Calculated properties

crystal & symmetry & system & method & volume [Å³/atom] \\
\hline
BeCd$_{2}$HgS$_{4}$ & I$\bar{4}$2m & - & DFT-PBEsol & 21.7 \\
MgZn$_{4}$SSe$_{4}$ & R3m & (10$\bar{1}$0) biaxial strain, ε = -1.5% & DFT-r2SCAN & 22.3 \\
Ba$_{3}$Ga$_{2}$O$_{6}$ & I4/mmm & under 5 GPa pressure & SevenNet-l3i5+D3(BJ) (machine-learned potential) & 15.1 \\
HfZrNi$_{4}$ & P$\bar{3}$m1 & - & MACE-MPA-0 (machine-learned potential) & 13.9 \\
Ru$_{4}$Pd$_{4}$Ni & I4/mmm & uniaxially strained by +2% along [001] & MACE-MPA-0 (machine-learned potential) & 14.4 \\
GeZr6C6Sn & R3m & - & DFT-r2SCAN & 17.6 \\
WMo & Cmm2 & - & PET-OMat-S (machine-learned potential) & 16.0 \\
Pt$_{5}$Ag$_{3}$ & R$\bar{3}$m & - & MACE-MPA-0 (machine-learned potential) & 16.1 \\